First-principles data

AgDyPb [P63mc] by DFT-r2SCAN => interband ε2 (3 eV) 16, interband ε2 (5 eV) 7.2
NiRhPdPt [I-4m2] by DFT-r2SCAN => interband ε2 (0.5 eV) 110, interband ε2 (0.75 eV) 89, interband ε2 (1 eV) 72, interband ε2 (1.25 eV) 56, interband ε2 (1.5 eV) 43, interband ε2 (2 eV) 28
Cu3Y5 [P4/mmm] by DFT-r2SCAN => interband ε2 (0.5 eV) 72, interband ε2 (0.75 eV) 47, interband ε2 (1 eV) 36, interband ε2 (1.25 eV) 25, interband ε2 (1.5 eV) 17, interband ε2 (2 eV) 11
Y2Cu6Ga [P-3m1] by DFT-r2SCAN => interband ε2 (0.5 eV) 89, interband ε2 (0.75 eV) 66, interband ε2 (1 eV) 46, interband ε2 (1.25 eV) 42, interband ε2 (1.5 eV) 30, interband ε2 (2 eV) 13
Cu5Ga4Mg2 [Fmmm] by DFT-r2SCAN => interband ε2 (0.5 eV) 40, interband ε2 (0.75 eV) 42, interband ε2 (1 eV) 58, interband ε2 (1.25 eV) 53, interband ε2 (1.5 eV) 39, interband ε2 (2 eV) 22
Be3Ta [R-3m] by DFT-r2SCAN => interband ε2 (0.5 eV) 48, interband ε2 (0.75 eV) 49, interband ε2 (1 eV) 40, interband ε2 (1.25 eV) 30, interband ε2 (1.5 eV) 30, interband ε2 (2 eV) 20
Al3V2 [P4/m] by DFT-r2SCAN => interband ε2 (0.5 eV) 65, interband ε2 (0.75 eV) 48, interband ε2 (1 eV) 34, interband ε2 (1.25 eV) 33, interband ε2 (1.5 eV) 23, interband ε2 (2 eV) 17
La2RuPt3Ga4 [P-4m2] by DFT-r2SCAN => interband ε2 (0.5 eV) 54, interband ε2 (0.75 eV) 43, interband ε2 (1 eV) 39, interband ε2 (1.25 eV) 31, interband ε2 (1.5 eV) 22, interband ε2 (2 eV) 18
Au8HfZn2 [C2/m] by DFT-r2SCAN => interband ε2 (0.5 eV) 65, interband ε2 (0.75 eV) 48, interband ε2 (1 eV) 44, interband ε2 (1.25 eV) 41, interband ε2 (1.5 eV) 37, interband ε2 (2 eV) 26
Y6Ge2SbTe3 [C2/m] by r2SCAN+rVV10 => interband ε2 (0.5 eV) 0.63, interband ε2 (0.75 eV) 0.28, interband ε2 (1 eV) 0.89, interband ε2 (1.25 eV) 5.3, interband ε2 (1.5 eV) 10, interband ε2 (2 eV) 11
C2InSV4 [P-6m2] by DFT-r2SCAN => interband ε2 (0.5 eV) 71, interband ε2 (0.75 eV) 45, interband ε2 (1 eV) 40, interband ε2 (1.25 eV) 26, interband ε2 (1.5 eV) 24, interband ε2 (2 eV) 18
AgSc6S4 [Cmcm] by DFT-r2SCAN => interband ε2 (3 eV) 5.5, interband ε2 (5 eV) 4.9
Fe2IrSi [F-43m] by DFT-r2SCAN => interband ε2 (0.5 eV) 22, interband ε2 (0.75 eV) 14, interband ε2 (1 eV) 13, interband ε2 (1.25 eV) 24, interband ε2 (1.5 eV) 20, interband ε2 (2 eV) 35
Nb3Si2Ti3 [R32] by DFT-r2SCAN => interband ε2 (0.5 eV) 118, interband ε2 (0.75 eV) 51, interband ε2 (1 eV) 38, interband ε2 (1.25 eV) 35, interband ε2 (1.5 eV) 29, interband ε2 (2 eV) 25
GaPd4Sb3Sr2 [P-4m2] by DFT-r2SCAN => interband ε2 (3 eV) 5.0, interband ε2 (5 eV) 6.9
Au8Ir [I4/mmm] by DFT-r2SCAN => interband ε2 (0.5 eV) 38, interband ε2 (0.75 eV) 30, interband ε2 (1 eV) 44, interband ε2 (1.25 eV) 37, interband ε2 (1.5 eV) 38, interband ε2 (2 eV) 15
BaInRhSr2 [P4/mmm] by DFT-r2SCAN => interband ε2 (3 eV) 8.3, interband ε2 (5 eV) 4.1
BiGa2Rh5Y2 [P4/mbm] by DFT-r2SCAN => interband ε2 (3 eV) 12, interband ε2 (5 eV) 10
As4MgRh6 [P-6m2] by DFT-r2SCAN => interband ε2 (0.5 eV) 45, interband ε2 (0.75 eV) 33, interband ε2 (1 eV) 30, interband ε2 (1.25 eV) 24, interband ε2 (1.5 eV) 20, interband ε2 (2 eV) 17
Zr4C3N [R-3m] by DFT-r2SCAN => interband ε2 (0.5 eV) 26, interband ε2 (0.75 eV) 20, interband ε2 (1 eV) 11, interband ε2 (1.25 eV) 10, interband ε2 (1.5 eV) 7.6, interband ε2 (2 eV) 6.8
Hf3NZn [Cmcm] by DFT-r2SCAN => interband ε2 (3 eV) 10, interband ε2 (5 eV) 7.3
HfRhRuSc [P4mm] by DFT-r2SCAN => interband ε2 (3 eV) 11, interband ε2 (5 eV) 14
BaFN2 [Pmmn] by DFT-r2SCAN => interband ε2 (0.5 eV) 17, interband ε2 (0.75 eV) 14, interband ε2 (1 eV) 7.3, interband ε2 (1.25 eV) 2.7, interband ε2 (1.5 eV) 1.4, interband ε2 (2 eV) 0.01
AsHf3Mo3P2 [P-62m] by DFT-r2SCAN => interband ε2 (0.5 eV) 28, interband ε2 (0.75 eV) 25, interband ε2 (1 eV) 18, interband ε2 (1.25 eV) 16, interband ε2 (1.5 eV) 16, interband ε2 (2 eV) 25
SrPdGe [P213] by DFT-r2SCAN => interband ε2 (3 eV) 9.9, interband ε2 (5 eV) 5.2
AlGa2Mg3 [Ibam] by DFT-r2SCAN => interband ε2 (0.5 eV) 49, interband ε2 (0.75 eV) 37, interband ε2 (1 eV) 25, interband ε2 (1.25 eV) 24, interband ε2 (1.5 eV) 31, interband ε2 (2 eV) 56
SrAu5Zn2 [Immm] by DFT-r2SCAN => interband ε2 (0.5 eV) 81, interband ε2 (0.75 eV) 55, interband ε2 (1 eV) 44, interband ε2 (1.25 eV) 32, interband ε2 (1.5 eV) 25, interband ε2 (2 eV) 14
CuSn2Y [P4/nmm] by DFT-r2SCAN => interband ε2 (0.5 eV) 77, interband ε2 (0.75 eV) 50, interband ε2 (1 eV) 47, interband ε2 (1.25 eV) 33, interband ε2 (1.5 eV) 20, interband ε2 (2 eV) 8.9
Fe4Zn [I4/m] by DFT-r2SCAN => interband ε2 (3 eV) 13, interband ε2 (5 eV) 5.3
Ag3Ca2 [Cmce] by DFT-r2SCAN => interband ε2 (0.5 eV) 80, interband ε2 (0.75 eV) 49, interband ε2 (1 eV) 27, interband ε2 (1.25 eV) 19, interband ε2 (1.5 eV) 14, interband ε2 (2 eV) 6.7
Al4Cu2Sc5 [Pbam] by DFT-r2SCAN => interband ε2 (3 eV) 12, interband ε2 (5 eV) 7.9
Ga9ZnZr2 [P4/mmm] by DFT-r2SCAN => interband ε2 (0.5 eV) 146, interband ε2 (0.75 eV) 88, interband ε2 (1 eV) 54, interband ε2 (1.25 eV) 46, interband ε2 (1.5 eV) 41, interband ε2 (2 eV) 32